Nb substituting for Zr in YZr2Zn9 [C2/m] (1 in 6) was studied in DFT (r2SCAN), where its density of states within about 0.4 eV of the Fermi energy equals 0.605 states/eV per atom.